Simulation summary

Within DFT-PBEsol, ZrTaNbSi6 in P2 is found to have a bulk modulus of 175 GPa. Within PBEsol+D3(BJ), Rb₂SrCdCl₆ in Fm-3m, #225 is found to have a bulk modulus of 31 GPa. ZnSiN2 in I-42d was studied in DFT-PBEsol, where its bulk modulus equals 212 GPa. Ba₂SrGa₂ in P-3m1, #164 was studied in DFT-HSE06, where its bulk modulus equals 17 GPa. Within SevenNet-l3i5 (machine-learned potential), scandium orthotantalate in C2/m, #12 is found to have a bulk modulus of 163 GPa. ordered BiBr₂I₀.₅Cl₀.₅ in Cm, #8 was studied in MACE-MPA-0+D3(BJ) (machine-learned potential), where its bulk modulus equals 9 GPa. Cu₂CdTiS₂Se₂ in C2, #5 was studied in PET-OMAD-S (machine-learned potential), where its bulk modulus equals 73 GPa. CaMnS₂O₈ in C2/m, #12 was studied in B3LYP, where its bulk modulus equals 55 GPa.